We ran DFT (r2SCAN) on a C–Sc defect pair (C_Si–Sc_Si) in 4H-silicon carbide in No. 186 (4H polytype, charge 0, Cs symmetry, local vibrational mode: the 2nd highest of 4) (remark: may lie within the host's longitudinal optical band) and found that its KE(defect C)/KE(mode) is 0.47, its modal kinetic energy fraction (one C at 1.55 Å from the defect C) is 0.12, its modal kinetic energy fraction (one C at 1.56 Å from the defect C) is 0.11, its modal kinetic energy fraction (one C at 1.42 Å from the defect C) is 0.11 and its tilt of the defect C atom's oscillation direction away from the c-axis is 90 °.
We ran DFT (r2SCAN) on a B–C defect pair (B_Si–C_Si) in α-quartz silica in No. 154 (charge 0, C1 symmetry, local vibrational mode: the 6th highest of 6, in a phonon gap) and found that its fraction of the mode's kinetic energy on a nearby Si atom (larger contribution of 2 such atoms) is 0.27, its fractional contribution to the mode's kinetic energy from the larger contributor of 2 oxygen atoms 1.36 Å from the defect's boron is 0.21, its KE(defect B)/KE(mode) is 0.17, its fraction of the mode's kinetic energy on a nearby Si atom (smaller contribution of 2 such atoms) is 0.14 and its fractional contribution to the mode's kinetic energy from the smaller contributor of 2 oxygen atoms 1.36 Å from the defect's boron is 0.10.
We ran DFT (r2SCAN) on a Sn–C defect pair (Sn_Si–C_i) in c-silicon (charge 0, Cs symmetry, local vibrational mode: the highest of 3) and found that its KE(defect C)/KE(mode) is 0.82, its fraction of the mode's kinetic energy on a Si atom 1.79 Å from the defect's C atom is 0.07, its fraction of the mode's kinetic energy on a Si atom 1.74 Å from the defect's C atom is 0.06, its fraction of the mode's kinetic energy on a Si atom 1.78 Å from the defect's C atom is 0.04 and its angle between ⟨111⟩ and the displacement of the defect C atom is 9 °.
When a Si–Cu defect pair (Si_Hf–Cu_i) in baddeleyite-type hafnia (charge +1, C1 symmetry, local vibrational mode: the only one, mainly a stretch of O-Si) is calculated with DFT (r2SCAN) (remark: the structure may be metastable in r2SCAN; may lie within the host's longitudinal optical band), the mode kinetic energy fraction on O at 1.67 Å from the defect's Si is 0.60 and the KE(defect Si)/KE(mode) is 0.27.
When a F–H defect pair (F_i–H_i) in wurtzite gallium nitride in No. 186 (charge 0, Cs symmetry, local vibrational mode: the 5th highest of 8, mostly of atoms other than the defect's H and F) is calculated with DFT (r2SCAN) (remark: may lie within the host's longitudinal optical band), the fractional contribution to the mode's kinetic energy from the larger contributor of 2 nitrogen atoms 2.42 Å from the defect's fluorine is 0.34, the fractional contribution to the mode's kinetic energy from the smaller contributor of 2 nitrogen atoms 2.42 Å from the defect's fluorine is 0.32, the mode kinetic energy fraction on N at 1.01 Å from the defect's H is 0.08 and the KE(defect F)/KE(mode) is 0.03.